Computed values

Calculations on a neutral In-on-Sn antisite defect (InSn) in Ag3In4Sn in P3m1 (32-atom cell, from the pure elements) with r2SCAN+SOC (remark: doubtful: it includes the strain energy of another functional's geometry) yield a formation enthalpy of -0.31 eV.